DFT results

| Crystal | Case | Theory | Remark | Result |
|---|---|---|---|---|
| cyclo[C(O)CCH2CHCHCCHCH]* → cyclo[C(O)CCHCHCHCCHCH]* + H* on Rh(100) | - | harmonic transition-state theory on r2SCAN+rVV10//rev-vdW-DF2 | the same calculation in rev-vdW-DF2 missed its lab check on barriers | log10 of the forward rate constant in s⁻¹ at 200 °C 6.4; log10 of the forward rate constant in s⁻¹ at 300 °C 7.6; log10 of the forward rate constant in s⁻¹ at 400 °C 8.5; log10 of the site-normalized backward rate constant in s⁻¹ at unit coverages, 300 °C 4.9 |
| dissociation of BH2N(C(CH3)(NCH3))(CH3)* into Me-amd* and BH2* on Ru(10-15) | Me-amd: N,N'-dimethylacetamidinate | harmonic transition-state theory on optB88-vdW//rev-vdW-DF2 | the same calculation in rev-vdW-DF2 missed its lab check on barriers; a lower, chelated state may have been missed | log10 of the forward rate constant in s⁻¹ at 200 °C 5.8; log10 of the forward rate constant in s⁻¹ at 300 °C 7.2; log10 of the forward rate constant in s⁻¹ at 400 °C 8.2 |
| bond-breaking step IrCl3* → IrCl2* + chlorine adatom on iridium (111) with a preadsorbed C2H5 density of 4.8 nm⁻² | in-plane cell area 1.03 nm² | harmonic transition-state theory on optB88-vdW//rev-vdW-DF2 | the same calculation in rev-vdW-DF2 missed its lab check on clean surfaces' barriers; the layer rearranges into a higher form than its reference, and a lower one may exist; may be too fast, as any rise to the separated fragments isn't counted | log10 of the forward rate constant in s⁻¹ at 200 °C 9.4; log10 of the forward rate constant in s⁻¹ at 300 °C 10.0; log10 of the forward rate constant in s⁻¹ at 400 °C 10.4; decadic logarithm of the reactive sticking coefficient at 300 °C in the absence of blocking by the layer 0.0 |
| the reaction CH3CH(CH3)OH* → CH3CH(CH2)OH* + H* on Mo(110) precovered with 10.7 F per nm² | 1.12 nm² cell | harmonic transition-state theory on r2SCAN+rVV10//rev-vdW-DF2 | the same calculation in rev-vdW-DF2 missed its lab check on clean surfaces' barriers; the layer has a lower arrangement that the search missed; the layer rearranges into a higher form than its reference, and a lower one may exist; may be too fast, as any rise to the separated fragments isn't counted | log10 of the forward rate constant in s⁻¹ at 200 °C 1.0; log10 of the forward rate constant in s⁻¹ at 300 °C 2.9; log10 of the forward rate constant in s⁻¹ at 400 °C 4.3 |